1. SiO2(101) surface (α-cristobalite) bearing 4.9 OH/nm² as single silanols, reaction O-SiH(NMe2)2* + O3 → O-SiH(NMe2)(NMeCH2-OOOH)* (oxidant's insertion; following O-H* + SiH(NMe2)3 → O-SiH(NMe2)2* + HNMe2; the grafted Si is bonded to one O of the surface), 1.63 nm² cell: r²SCAN+rVV10 (remark: the saddle covers only a later part of the step; the saddle may be that of another motion) transition-state interatomic distance of the C–O bond made in the reaction 3.12 angstrom, transition-state interatomic distance of the H–O bond made in the reaction 0.97 angstrom, R(C-H) in the transition-state geometry, bond broken 3.52 angstrom, lower bound on the imaginary vibrational wavenumber of the transition state 42 cm-1
2. Al/Ta co-substituted Pca2₁ HfO2 (Al on 6.25% of cation sites, Ta on 6.25% of cation sites), stress-free, one quasi-random Hf28Al2Ta2O64 cell, uniform polarization reversal through the tetragonal structure: DFT-PBEsol (remark: the same calculation in r2SCAN+rVV10 missed its lab check; the tetragonal structure is distorted; real films switch at far lower fields) forward intrinsic coercive field (maximum-slope estimate from the switching path) 11.9 MV/cm, backward intrinsic coercive field (maximum-slope estimate from the switching path) 14.4 MV/cm
3. clean W(110), reaction Hf(OiPr)4 → C12H27HfO4* + H* (by C-H scission; Hf(OiPr)4 = tetraisopropoxohafnium) at a full inhibitor layer of butanethiol (bound by BuSH → C4H9* + S* + ½ H2; 2.7 per nm²), less one molecule per cell,, 1.48 nm² cell: optB88-vdW//r²SCAN+rVV10 (remark: not checked against measurements; no path to this product was searched; the inhibitors move aside, over an unknown barrier) reaction energy to the adsorbed products, relative to the separated reactants -2.22 eV
4. single Ru adatom on Cu(100) with Ge in a quarter of its top layer: transition-state theory on r²SCAN+rVV10 (remark: not checked against measurements; the adatom is metastable, as it's lower once it enters or rearranges the surface; functionals disagree on its spin; the added element's arrangement is assumed; the prefactor is assumed, and may be tenfold off) adatom-surface atom exchange rate per path at 25 °C 1.1e+08 s⁻¹, adatom-surface atom exchange rate per path at 100 °C 9.2e+08 s⁻¹, adatom-surface atom exchange rate per path at 250 °C 1e+10 s⁻¹, adatom-surface atom exchange rate per path at 400 °C 3.8e+10 s⁻¹
5. gas-phase reaction SbMe2(OEt) → SbMe2 + OEt: PBE0-D3(BJ) reactant Sb-O distance to the leaving group 1.980 angstrom, total Wiberg-Mayer bond order to the leaving ligand 0.73, relaxed bond stiffness (inverse compliance) of the bond being cleaved 291 N/m, QTAIM charge of the leaving ligand in the reactant -0.64 e, electronic bond dissociation energy without fragment relaxation 295 kJ/mol
6. N on O's site in amorphous In-Ga oxide (In:Ga = 1:1), at an O site originally bonded to Ga at 1.98 Å, Ga at 2.04 Å, In at 2.16 Å, In at 2.54 Å: DD-PBE0 (remark: a learned potential made the glass; not checked against measurements, and a related check on crystals missed; a single hole may be bound too weakly; one site in one model) effective correlation energy U_eff -0.64 eV
7. elementary step CH3CH* + * → CH3C* + H* on Al3Ti(110) with Al termination: RPBE//rev-vdW-DF2 intrinsic activation energy of the surface step, from the adsorbed reactant 0.61 eV
8. reaction AlCpI2* → AlCpI* + I* on Al-terminated γ-TiAl(110): RPBE//rev-vdW-DF2 (remark: this method puts whole depositions too far uphill) reaction energy relative to isolated adsorbed species, without coadsorbate interactions -0.43 eV
9. clean Mo(110), diethyl disulfide adsorbed, 1.12 nm² cell: r²SCAN+rVV10 nearest-neighbour distance from the molecule's S to surface Mo 2.38 angstrom, adsorption-induced strain of the molecule's most stretched S–S bond 14 %, adsorbate net charge from Bader analysis -0.58 e
10. C (Fd-3m), in compression along [111], other stresses relaxed: DFT-r2SCAN stored elastic energy at 12% strain in compression 397.8 meV atom⁻¹, stored elastic energy at 14% strain in compression 560.9 meV atom⁻¹, stored elastic energy at 16% strain in compression 758.5 meV atom⁻¹, stored elastic energy at 18% strain in compression 993.1 meV atom⁻¹, stored elastic energy at 20% strain in compression 1267.4 meV atom⁻¹, stored elastic energy at 22% strain in compression 1583.8 meV atom⁻¹
11. gaseous InMeF(dmp), name: (3-dimethylaminopropyl)fluoro(methyl)indium: PBE0-D3(BJ)//ωB97X-D3(BJ) (remark: not checked against measurements; the ion is at best metastable) anion VDE (rearranged anion structure) 1.00 eV
12. dissociative attachment process e + TeOCl → O⁻ + TeCl in the gas phase: B2GP-PLYP-D3(BJ)//ωB97X-D3(BJ) (remark: not checked against measurements) thermochemical reaction threshold ΔE(0 K) 2.17 eV
13. ScPtSi (Pnma), r2SCAN structure, axes b < a < c: r²SCAN + spin-orbit coupling areal ballistic conductance for transport normal to the (111) plane 0.482 ×10¹⁵ S/m²
14. a regular O atom near the interface of HfO2/SiO2 on Si(001), 2.2 Å into the amorphous SiO2 from interface 4, the lower (001) face of Si against SiO2, total charge +1, reaction: H in a bond of the channel → H on the interface's O: r²SCAN + transition-state theory with a kT/h prefactor (remark: one path at one site in one model; not checked against measurements) log10 of the zero-point-energy-corrected forward reaction frequency in Hz (s⁻¹) at 125 °C -0.1, log10 of the zero-point-energy-corrected forward reaction frequency in Hz (s⁻¹) at 400 °C 5.5, log10 k_−1 (k_−1 in s⁻¹, reverse step, ZPE-corrected) at 125 °C 1.3, log10 k_−1 (k_−1 in s⁻¹, reverse step, ZPE-corrected) at 400 °C 6.3
15. isolated As⁰–Nb⁰ atom pair, lowest electronic state found, spin-unrestricted: scalar-relativistic r²SCAN N↑ − N↓ at 0.7 Å separation 0.00, N↑ − N↓ at 0.8 Å separation 0.00, N↑ − N↓ at 0.9 Å separation 0.00, N↑ − N↓ at 1 Å separation 0.00, N↑ − N↓ at 1.1 Å separation 2, N↑ − N↓ at 1.2 Å separation 2
16. a-Si3N4 with 4.3 NH2/nm² and 4.3 NH/nm², Ga atom (bonded to 3 C, and to N of the surface) of intact adsorbed GaEt3, coverage 0.86 per nm²: r²SCAN+rVV10 (remark: one small patch, and a learned potential made the glass; the surface is metastable, as it has a lower form) Ga–C bond length 2.00 angstrom, d(Ga–N_surf) 2.15 angstrom, vertical position with respect to the top non-H surface atom prior to adsorption 0.8 angstrom
17. AlN, Si_Al center, net spin 1 μB at charge 0 and 0 μB at charge -1: DD-r²SCAN (remark: one charge is never the lowest (negative U); a lower electronic state was found; such values missed their lab check) vertical photoionization energy for electron emission from charge state -1 2.63 eV, vertical transition energy for radiative hole capture, initial charge state -1 4.02 eV
18. amorphous In-Ga-Zn oxide (In:Ga:Zn = 3:2:1), In atom (bonded to 6 O at 2.06 to 2.41 Å) (the higher in coupling of 2 such), defect-free, quenched sample 2: r²SCAN with semicore states (remark: such values missed their lab check, which had only other elements; a learned potential made the glass) ¹¹⁵In quadrupolar coupling constant C_Q 289 MHz
19. low-density amorphous InGaZnO4 (5.53 g/cm³), Ga atom (neighbours O at 1.83, 1.85 and 1.93 Å; H at 1.55 Å; nearest metal Ga at 2.73 Å; 1.55 Å from the defect) at an O vacancy holding one H (charge +1; as H on metal; the missing O was bonded to 3 In and 1 Ga; nearest metals Ga at 1.9 Å, In at 2.5 Å, In at 2.5 Å, In at 2.6 Å and Ga at 3.3 Å): LAK on r²SCAN geometries (remark: such values missed their lab check; a learned potential made the glass) ⁷¹Ga NMR quadrupolar coupling parameter C_Q -27.8 MHz, asymmetry ηQ of the quadrupole coupling tensor 0.56
20. dissociative attachment of a free electron to NbCl5(CO) (gas phase, products NbCl4(CO)⁻ and Cl): PBE0-D3(BJ)//ωB97X-D3(BJ) (remark: not checked against measurements) thermochemical reaction threshold ΔE(0 K) -0.25 eV
21. Si, S_Si-C_Si, charge +1, spin 1/2, about C3v symmetry, nucleus: Si with 4 Si at 2.35 to 2.36 Å, 4.01 Å from the atom with the most spin, mean of 3 alike: DFT-HSE06 (remark: sensitive to the k-mesh) atomic spin population (Voronoi partitioning) -0.001 electrons, atomic s spin population ρs (PAW sphere) -0.001 electrons, atomic p spin population ρp (PAW sphere) -0.001 electrons
22. polar orthorhombic (Pca21) HfO2 with Ti on 18.8% of the cation sites, stress-free, one quasi-random Hf26Ti6O64 cell, single domain, axis 1 the long one and 3 along the polarization as counted from fluorite: DFT-PBEsol (remark: not checked against measurements; functionals disagree widely) piezoelectric modulus e33 -1.86 C/m²
23. amorphous HfO2 with 6.7 OH per nm², reaction triazole → C2H2N3* + H* (by N-H scission; triazole = 1,2,4-triazole), 1.19 nm² cell: HSE06-D3(BJ)//r²SCAN+rVV10 (remark: r2SCAN+rVV10 missed its lab check on barriers; one patch of a glass that a learned potential made) activation barrier from the adsorbed state 0.44 eV, ΔETS (vs. separated reactants) -1.08 eV
24. a single Ni adatom at an A step (with a square microfacet) of Ni(111): transition-state theory on r²SCAN+rVV10 with RPBE's prefactor (remark: this method missed its lab check on barriers) step-edge diffusion hop rate per path along the lower side of the step at 25 °C 20000 s⁻¹, step-edge diffusion hop rate per path along the lower side of the step at 100 °C 960000 s⁻¹, step-edge diffusion hop rate per path along the lower side of the step at 250 °C 7.8e+07 s⁻¹, step-edge diffusion hop rate per path along the lower side of the step at 400 °C 9e+08 s⁻¹